DFT results

Formula	Case	Theory	Remark	Result
reconstructed bare monoclinic HfO<sub>2</sub>(001) with O then replaced by 2 Cl at 5.7 per nm²	recoil ejection of HfCl from the surface, HfCl launched outward along the surface normal with 10.42 eV, all its atoms moving at one velocity, 2 Hf-O and 3 Hf-Cl surface bonds, Hf 2.26 Å below the highest atom, 1.06 nm² cell at 0 K, single run	r2SCAN molecular dynamics	may be off, as the trajectory didn't conserve energy well	potential energy gained by the system at time 344.74 fs 7.20 eV; potential energy gained by the system at time 553.18 fs 8.32 eV; potential energy gained by the system at time 734.17 fs 7.68 eV; potential energy gained by the system at time 863.11 fs 7.96 eV; potential energy gained by the system at time 960.09 fs 8.10 eV
H-passivated Si(111) (one H per top Si) after 5.2 per nm² of H-to-Cl exchange	one impact of a neutral 50 eV Ar atom, normal incidence, impact parameters 1.16 Å to Cl (2.0 Å above the surface) and 1.16 Å to Si (0.1 Å below), slab at 0 K, depth measured from the topmost host atom, positive inward	r2SCAN molecular dynamics	one trajectory, not a mean	potential energy gained by the system at time 0.8 fs -0.01 eV; potential energy gained by the system at time 5 fs 0.06 eV; potential energy gained by the system at time 9.2 fs 0.84 eV; potential energy gained by the system at time 13.5 fs 4.91 eV; potential energy gained by the system at time 18.1 fs 12.80 eV; potential energy gained by the system at time 19.1 fs 13.43 eV
clean Mo(110) surface after addition of 1.2 S/nm²	recoil ejection of MoS from the surface, MoS kicked as a unit along the outward surface normal, shared ligands included, bound by 10 Mo-Mo and 3 S-Mo bonds, Mo 1.66 Å below the topmost atom, 0.84 nm² supercell, T = 0 K, one 10.77 eV recoil trajectory	r2SCAN molecular dynamics	-	potential energy gained by the system at time 173.78 fs 8.02 eV; potential energy gained by the system at time 178.03 fs 8.22 eV; potential energy gained by the system at time 233.24 fs 9.06 eV
(100)-oriented TiN with 5.6 × 10¹⁴ hydrogen atoms/cm² added to its bare surface	recoil ejection of NH2 from the surface, NH<sub>2</sub> with 2 N-Ti bonds to the surface given 4.055 eV of translational energy straight out along the normal, its N starting 0.71 Å under the highest atom, single run in a 0.71 nm² cell at 0 K	r2SCAN molecular dynamics	-	potential energy gained by the system at time 8 fs 0.88 eV; potential energy gained by the system at time 16.95 fs 2.06 eV; potential energy gained by the system at time 30.45 fs 3.07 eV; potential energy gained by the system at time 48.45 fs 3.36 eV; potential energy gained by the system at time 70.95 fs 3.40 eV
rearranged form of amorphous SiO2 with free OH, then modified (added HF: 5.5 per nm²)	recoil ejection of H from the surface, kick along the outward normal to the H atom and not to its ligands, which has 1 H-F bond to the surface or its ligands and lies 2.42 Å below the highest atom, 1.45 nm² cell at 0 K, one trajectory after a recoil of 6.378 eV	r2SCAN molecular dynamics	a learned potential made the glass	potential energy gained by the system at time 35.71 fs 5.92 eV
initially bare Al(111), then modified (added Cl: 10.9 per nm²)	recoil ejection of AlCl from the surface, kick along the outward normal to the group fragment of 1 Al and 1 Cl as a whole with ligands that it shared with its neighbours, which has 7 Al-Al and 1 Cl-Al bonds to the surface and whose Al lies 5.66 Å below the highest atom, 0.83 nm² cell at 0 K, one trajectory after a recoil of 3.125 eV	r2SCAN molecular dynamics	-	potential energy gained by the system at time 17.06 fs 0.44 eV; potential energy gained by the system at time 36.17 fs 0.89 eV; potential energy gained by the system at time 57.13 fs 1.17 eV; potential energy gained by the system at time 81.34 fs 1.37 eV; potential energy gained by the system at time 111.74 fs 1.63 eV; potential energy gained by the system at time 145.71 fs 1.81 eV
NH<sub>2</sub>/NH-terminated amorphous Si<sub>3</sub>N<sub>4</sub> after structural rearrangement	one impact of a neutral 5 eV O atom, perpendicular impact on a slab at 0 K, lateral offsets of 1.12 Å from N lying 4.2 Å below the uppermost host atom and 0.41 Å from Si lying 5.2 Å below it, depth negative above that atom	r2SCAN molecular dynamics	the total energy wasn't well conserved; one trajectory, not a mean; a learned potential made the glass	potential energy gained by the system at time 1.2 fs -0.08 eV; potential energy gained by the system at time 9.2 fs -0.14 eV; potential energy gained by the system at time 17.2 fs -0.19 eV; potential energy gained by the system at time 25.2 fs -0.23 eV; potential energy gained by the system at time 33.1 fs -0.26 eV; potential energy gained by the system at time 41 fs -0.48 eV
α-Al<sub>2</sub>O<sub>3</sub>(0001) covered by 15.3 bridging OH groups per nm²	one impact of a neutral 25 eV Ar atom, 0° incidence, line of flight 1.44 Å from H located 0.8 Å above the top and 0.95 Å from O located at the top, surface temperature 0 K, depths relative to the host's highest atom, below positive	r2SCAN molecular dynamics	the total energy wasn't well conserved; one trajectory, not a mean	potential energy gained by the system at time 1.2 fs -0.03 eV; potential energy gained by the system at time 7.1 fs 0.03 eV; potential energy gained by the system at time 13 fs 0.85 eV; potential energy gained by the system at time 19 fs 4.42 eV; potential energy gained by the system at time 22.8 fs 7.35 eV; potential energy gained by the system at time 26.9 fs 9.09 eV
unsupported ML h-BN	one impact of a neutral 5 eV F atom, polar angle 0°, aim 0.1 Å from highest B, trajectory clearing a top B by 0.10 Å and a top N by 1.38 Å, T<sub>slab</sub> = 0 K, depth origin at the host's highest atom, positive downward	r2SCAN molecular dynamics	one trajectory, not a mean	potential energy gained by the system at time 76.8 fs 1.61 eV; potential energy gained by the system at time 118.8 fs 2.58 eV